| Crystal | Symmetry | Case | Theory | Height relative to the unrelaxed terrace [Å] | Shortest boron-copper distance [Å] |
|---|---|---|---|---|---|
| Cu | Fm-3m | B atom adsorption on the (111) surface, surface: vicinal (557) (no reconstruction), step: type A (close-packed, square microfacet), terrace width: 12.4 Å, coverage: 1 B per 7.6 Å of step, site: terrace-center fcc, coordination: 3 terrace Cu | PBEsol | 1.14 | 1.91 |